DFT results

## cinnabar (HgS) [P3221, trigonal], +0.8% biaxial strain in the (11-20) plane
SCAN0 results
calculated electronic band gap: 3.18 eV
experiment: unstrained HgS (P3121): band gap = 2.0 eV (red form)

## Pt3MoSe2Te6 [P3m1]
SCAN+rVV10 results
calculated electronic band gap: 0.00 eV

## Ta3Mo2WB6 [C2, monoclinic]
LAK results
calculated electronic band gap: 0.00 eV

## Fe2NiPd [C2/m, monoclinic]
PBEsol+DMFT results
calculated electronic band gap: 0.00 eV

## AgAuSe2 [C2/m, monoclinic]
r2SCAN results
calculated electronic band gap: 0.00 eV

## WAl [P63/mmc, hexagonal]
optB88-vdW results
calculated electronic band gap: 0.00 eV

## SnSiO4 [Cmmm, orthorhombic]
HSE06 results
calculated electronic band gap: 4.11 eV

## Al2B3N5 [Imm2, orthorhombic], +2% biaxial strain in the (001) plane, other dimensions held
HSE06 results
calculated electronic band gap: 4.50 eV

## AgCd2InS4 [I-42m, tetragonal]
r2SCAN+D3(BJ) results
calculated electronic band gap: 1.14 eV

## Mo4Cu3Pt [Cmm2, orthorhombic]
r2SCAN results
calculated electronic band gap: 0.00 eV

## Sc2AlGaW2O12 [P-3]
evGW0@r2SCAN results
calculated electronic band gap: 4.14 eV

## InAl3P4 [Pmm2, orthorhombic]
B1WC results
calculated electronic band gap: 2.22 eV

## Ca2HgZnTe4 [R3m, rhombohedral]
PBEsol results
calculated electronic band gap: 0.60 eV

## Ca4AsPF2 [Pmm2, orthorhombic]
B3LYP results
calculated electronic band gap: 2.21 eV

## HfZr2Ru3 [P4/mmm, tetragonal], -1.5% uniaxial strain along [001]
LDA results
calculated electronic band gap: 0.00 eV

## Mg5HgO6 [C2/m, monoclinic]
HSE06 results
calculated electronic band gap: 3.06 eV